{"formula": "(benzene)(1,3-cyclohexadiene)ruthenium adsorbed on Ru(0001), with a quarter layer of O in hcp hollows (2×2)", "case": "coverage 0.99 per nm², reacted: split into RuC6H8 (on O and Ru) and C6H6 (unbound), 6 Ru-C bonds opened", "xc": "vdW-DF2", "remark": "not checked against measurements; other products may be lower", "reaction energy for chemisorption from the gas, with reaction at the surface (negative = exothermic) [eV]": -2.18}
{"formula": "Pca2_1 Hf0.5Zr0.5O2(001) ferroelectric capacitor with RuAl(110) top and bottom electrodes in short circuit", "case": "8 cation planes thick, ordered alloy, CsCl-type RuAl strained to fit the film, abrupt single-domain model, polarization counted from cubic fluorite, with 1 O added for each outermost cation at its top interface, polarized toward the top interface", "xc": "r2SCAN+rVV10", "remark": "not checked against measurements", "electron barrier shift ΔΦe at the upper interface (nonstoichiometric minus stoichiometric) [eV]": -0.15}
{"formula": "α-cristobalite SiO2(101) with 4.9 single silanols per nm²", "case": "band of the symmetric C-H stretch of CH3 bonded to Si (3 modes per cell) at the reacting site before the step O-SiMe3* + Al2Me6 → O-Al2Me5* + SiMe4 (earlier: SiMe3(NMe2) binds at O-H and loses NMe2 as HNMe2), 1.6 nm² cell", "xc": "r2SCAN+rVV10", "remark": "not checked against measurements", "infrared band strength per cell for out-of-plane polarisation [km/mol]": 2.2}
{"formula": "bare Rh(111) substrate", "case": "ordered monolayer of the phosphonic acid C4H11O3P (R-PO(OH)2 → RPO3* + H2, R = butyl), molecular coverage 4.6 nm⁻², 2 per periodic cell", "xc": "BEEF-vdW on rev-vdW-DF2 geometries", "remark": "this kind of calculation missed its lab check; such changes were mostly too negative", "WF shift vs. uncoated substrate [eV]": -0.90}
{"formula": "ferroelectric orthorhombic hafnia", "case": "substitutional scandium on the hafnium site paired with substitutional magnesium on the hafnium site, charge 0, spin 1/2, about C1 symmetry, nucleus: Mg with 7 O at 1.98 to 2.43 Å, part of the defect, 2.43 Å from the atom with the most spin", "xc": "PBEsol on HSE06 geometries", "remark": "a lower, rearranged state exists; the electron may be partly the host's own", "CQ(²⁵Mg) [MHz]": 8.48, "local spin population from Voronoi analysis [electrons]": -0.001}
{"formula": "amorphous In-Ga-Zn oxide (In:Ga:Zn = 2:1:1)", "case": "Zn atom (bonded to 4 O; 3.47 Å from the defect) at an O vacancy holding one H (charge -1; as H on metal; the missing O was bonded to 1 In, 1 Ga and 1 Zn; nearest metals Ga at 1.5 Å, In at 1.9 Å, Zn at 2.4 Å, Ga at 3.4 Å and Ga at 3.6 Å)", "xc": "HSE06 on r2SCAN geometries", "remark": "such values missed their lab check; a learned potential made the glass; it may ionize in a larger cell; metals trap two of the electrons, and in HSE06 such forms are almost never as stable as charge +1", "⁶⁷Zn quadrupolar coupling constant C_Q [MHz]": -32.9}
{"formula": "ordered Hf0.5Zr0.5O2", "sg": "Pc", "case": "substitutional yttrium on the hafnium site paired with substitutional fluorine on the oxygen site, polar orthorhombic phase, Hf and Zr in alternate (001) planes, charge -1, spin 1/2, on the O site with 1 Hf and 2 Zr at a mean 2.11 Å, about C1 symmetry, nucleus: F with 2 Zr at 2.18 to 2.23 Å and 1 Y at 2.32 Å, part of the defect, 2.18 Å from the atom with the most spin", "xc": "hybrid DFT (HSE06)", "remark": "this charge is never the stable one", "local spin population from Voronoi analysis [electrons]": 0.015, "atomic p spin population ρp (PAW sphere) [electrons]": 0.001}
{"formula": "zinc blende ZnO with Li on 25% of the cation sites and Al on 25% of the cation sites", "case": "stress-free, one quasi-random Zn24Li12Al12O48 cell", "xc": "HSE06 on r2SCAN+rVV10 geometries", "remark": "this method missed its lab check", "calculated VBM–CBM gap (counting any defect levels) [eV]": 3.0}
{"formula": "Ni(CH3)Cl* dissociation to NiCl* + CH3* on Ni2Al3(10-11)-Al", "xc": "r2SCAN+rVV10//rev-vdW-DF2", "remark": "the same calculation in rev-vdW-DF2 missed its lab check; the saddle has no imaginary mode on a rigid slab", "barrier height from the adsorbed reactant to the transition state [eV]": 0.33}
{"formula": "amorphous Si46N32C26H28 (SiCN:H, [H] = 21 at.%)", "case": "reaction Si-C + H2 → Si-H + H-C of one molecule with one Si-C bond, for one 2.09 Å Si–C bond selected for low transition-state energy, attacked Si coordinated by 2 N and 2 C, leaving C by 1 H and 3 Si, at 101°, 111° and 129° to the breaking bond", "xc": "r2SCAN+rVV10", "remark": "barely checked against measurements; the glass is a bond-switching model; other bonds change too; this glass's gap and easiest reactions may be those of defects; probably about 0.2 eV too low, to judge by coupled cluster on molecules", "transition-state energy relative to the gas-phase molecule and pristine glass [eV]": 1.55, "activation energy relative to the molecule's lowest-energy state next to the bond [eV]": 0.76}
{"formula": "protolysis of Al(CH3CH(CH3)O)(CH3)F by HF in the gas phase, giving Al(CH3CH(CH3)O)F2 and CH4", "xc": "CCSD(T)//ωB97X-D3(BJ)", "remark": "the same calculation in ωB97M-V missed its lab check on activation energies", "ΔH‡ (298 K, singlet path, vs. separated reactants) [kJ/mol]": -13.3}
{"formula": "polar orthorhombic (Pca21) ZrO2 with Mg on 3.12% of the cation sites and W on 3.12% of the cation sites", "case": "mechanically free, single SQS configuration Zr30MgWO64, uniform polarization flip, spacer layers turn polar and polar layers turn into spacers", "xc": "HSE06 on r2SCAN+rVV10 geometries", "remark": "not checked against measurements; the band's highest image may be no saddle; may be too low, as this method's own top may lie elsewhere; another path to the same state is lower", "energy barrier for polarization reversal [meV per formula unit]": 20.6}